First-principles data

We ran a learned potential, on a structure that it relaxed and DFT didn't on B2 ScAl (partner: sapphire(0001), face: (1 1 1)) and found that its interfacial adhesion work W_adh with α-alumina (0001) (MLIP energies and relaxed geometry, without DFT relaxation) is 2.89 J/m^2 and its MLIP wetting ratio on sapphire(0001) (MLIP-relaxed structure, no DFT relaxation) is 0.81.
When ZrTe in P-6m2 (partner: sapphire(0001), face: (1 0 0)) is calculated with a learned potential, on a structure that it relaxed and DFT didn't, the interfacial adhesion work W_adh with α-alumina (0001) (MLIP energies and relaxed geometry, without DFT relaxation) is 1.77 J/m^2.